Computed values

| formula | symmetry | system | method | remark | S–S bond length at the defect [Å] |
|---|---|---|---|---|---|
| zinc-blende ZnS | F-43m, #216 | S_Zn center, defect charge -1, C1 point symmetry | RPBE at r2SCAN's lattice | may depend on the cell's size and k-points | 2.119 |